Computed values

Calculations on tetragonal Zr₂VIn [P4/mmm] (constrained to the Zr₂TaIn lattice) with DFT-r2SCAN yield a calculated Eg of 0.00 eV.